| compound | symmetry | theory | cohesive energy [eV/atom] |
|---|---|---|---|
| LiBS2 | I-42d | AFQMC | 4.384 |